Sn2Mn [I4/mcm] | HSE03 | density of states within about 0.4 eV of the Fermi energy 0.471 states/eV per atom | spin polarization near EF -23.76 % | largest local spin magnetic moment μ_spin 4.258 μ_B; vs expt.: ordered moment 2.33 μB (for Mn)
CoIrMn6 [P-6m2], point defect V_{Mn}^× (site 2 of 2), cell size N_atoms = 24 | DFT-HSE06 | density of states within about 0.4 eV of the Fermi energy 0.728 states/eV per atom
Cu2Ag [C2/m], point defect Pt_{Ag} (13-fold site), 1/12 substitution | HISS | density of states within about 0.4 eV of the Fermi energy 0.219 states/eV per atom
In2Ag7Au3 [P3m1] | DFT-PBEsol | density of states within about 0.4 eV of the Fermi energy 0.320 states/eV per atom
D03 Fe3Ga [Fm-3m], Ag substituting for Ga, 1 in 8 | DFT-r2SCAN | density of states within about 0.4 eV of the Fermi energy 0.750 states/eV per atom | spin polarization near EF -56.20 % | net spin magnetisation per cell 62.67 μ_B | largest local spin magnetic moment μ_spin 2.813 μ_B
Al2Ni4TiSc [P4/mmm] | DFT-HSE06 | density of states within about 0.4 eV of the Fermi energy 0.446 states/eV per atom
In2Au4SbBi [I4/mmm] | DFT-r2SCAN | density of states within about 0.4 eV of the Fermi energy 0.402 states/eV per atom
Al10NiMo [R-3] | DFT-r2SCAN | density of states within about 0.4 eV of the Fermi energy 0.474 states/eV per atom
CaRuGa2 [R-3m], Ag substituting for Ru, 1 in 8 | r2SCAN+SOC | density of states within about 0.4 eV of the Fermi energy 0.425 states/eV per atom
Cu7Ag [Fmmm] | DFT-r2SCAN | density of states within about 0.4 eV of the Fermi energy 0.286 states/eV per atom
BaNi2Cu3 [Cmcm], neutral O interstitial, 24-atom cell | DFT-PBEsol | density of states within about 0.4 eV of the Fermi energy 0.727 states/eV per atom
ZnIrBa2N [P4/mmm], point defect Cu_{Zn}, 25% Cu doping | DFT-HSE06 | density of states within about 0.4 eV of the Fermi energy 0.393 states/eV per atom
ordered Hf0.75Ti0.25N [Cmmm], point defect Zr_{Hf} (site 2 of 2), 16.7% Zr doping | DFT-HSE06 | density of states within about 0.4 eV of the Fermi energy 0.281 states/eV per atom
Bi2La7SbN2 [I4/mmm] | SCAN+rVV10 | density of states within about 0.4 eV of the Fermi energy 0.725 states/eV per atom
Au6InSb [Pmm2] | mBEEF | density of states within about 0.4 eV of the Fermi energy 0.259 states/eV per atom
Nb2MoWSe8 [Pm] | vdW-DF2 | density of states within about 0.4 eV of the Fermi energy 0.420 states/eV per atom
Hf3Zr3Co4Si6 [Amm2], Au substituting for Co (site 2 of 2), 1 in 12 | DFT-r2SCAN | density of states within about 0.4 eV of the Fermi energy 0.664 states/eV per atom
IrCo6Ni5 [Cmmm] | DFT-HSE06 (remark: doubtful: the cells may be in different spin or electronic states, so their differences needn't come from the stated change) | density of states within about 0.4 eV of the Fermi energy 0.403 states/eV per atom | spin polarization near EF -44.92 % | largest local spin magnetic moment μ_spin 2.166 μ_B
Pt7Ag5 [C2/m] | DFT-PBEsol | density of states within about 0.4 eV of the Fermi energy 0.639 states/eV per atom | G_Hill 67.83 GPa | E_Hill 183.9 GPa | Voigt-Reuss-Hill Poisson ratio ν_VRH 0.355 | vL (polycrystal) 4.214 km/s | speed of sound (shear waves, polycrystal) 1.997 km/s
PdAu7 [Fm-3m], Ni substituting for Pd, 1 in 4 | DFT-PBEsol | density of states within about 0.4 eV of the Fermi energy 0.345 states/eV per atom
HfSeTe [Pm], P substituting for Se (site 2 of 4), 1 in 8 | HSE12s | density of states within about 0.4 eV of the Fermi energy 0.166 states/eV per atom
Pd2La2SiGe3 [Amm2] | optB88-vdW | density of states within about 0.4 eV of the Fermi energy 0.443 states/eV per atom
InSn3 [I4/mmm], Ge substituting for In, 1 in 8 | DFT-HSE06 (remark: doubtful) | density of states within about 0.4 eV of the Fermi energy 0.426 states/eV per atom
AuIn2 [Fm-3m], Ge substituting for Au, 1 in 8 | DFT-PBEsol | density of states within about 0.4 eV of the Fermi energy 0.339 states/eV per atom